Computed values

We ran DFT (PBE) on PtAl₂ [I4/mmm, tetragonal] (biaxial ε_∥ = -1%, (001) plane) and found that its lowest optical phonon at the zone centre (negative if imaginary) is 158.2 cm⁻¹.